Computed values

Within DFT (PBEsol), As2SiZn [R3m] (+2% (11-20) biaxial strain) is found to have a lowest zone-center optical phonon frequency (negative if imaginary) of 63.06 cm^-1.
Within DFT (r2SCAN), BiCa2Cd2P2SbSr2 [Cm] (in the unit cell of Sr2Ca2Mg2P2BiSb) is found to have a lowest zone-center optical phonon frequency (negative if imaginary) of 42.43 cm^-1.
Within DFT (r2SCAN), CuGaLaNi [R3m] (uniaxial strain ε = +1.5% along [1-100]) is found to have a lowest zone-center optical phonon frequency (negative if imaginary) of 80.94 cm^-1.
Within DFT (PBEsol), BrClH4O2Sr [Cm] is found to have a lowest zone-center optical phonon frequency (negative if imaginary) of 30.95 cm^-1.
In5Mg3Pt4 [P-43m] was studied in DFT (PBEsol), where its lowest zone-center optical phonon frequency (negative if imaginary) equals 76.25 cm^-1.
Within DFT (PBEsol), BaCaCdO3 [Cmcm] is found to have a lowest zone-center optical phonon frequency (negative if imaginary) of -40.79 cm^-1, a mean electronic dielectric constant ε_∞ of 4.407 and a directionally averaged long-wavelength refractive index of 2.099.
In3IrLa4 [Pmm2] was studied in DFT (PBEsol), where its lowest zone-center optical phonon frequency (negative if imaginary) equals -34.35 cm^-1.
Ga2MgSc3 [P4/mmm] (in the unit cell of Sc3ZnGa2) was studied in DFT (r2SCAN), where its lowest zone-center optical phonon frequency (negative if imaginary) equals 116.2 cm^-1.
BaBr6Ge2 [C2/m] (in the unit cell of PbGe2Br6) was studied in r²SCAN+rVV10, where its lowest zone-center optical phonon frequency (negative if imaginary) equals -43.12 cm^-1.
Ge5Si3 [Pm] (+3.6% biaxial strain in the (001) plane) was studied in DFT (PBEsol), where its lowest zone-center optical phonon frequency (negative if imaginary) equals 63.09 cm^-1.
AuGaHf [F-43m] was studied in PET-OMAD-S (machine-learned potential), where its lowest zone-center optical phonon frequency (negative if imaginary) equals 159.3 cm^-1, its average κ_L at 300 K equals 14.74 W/mK and its directionally averaged lattice thermal conductivity at 300 K without isotope scattering equals 14.85 W/mK.
AgPdZn3 [C2/c] (P = 7.5 GPa) was studied in PET-OMAD-S (machine-learned potential), where its lowest zone-center optical phonon frequency (negative if imaginary) equals 58.50 cm^-1.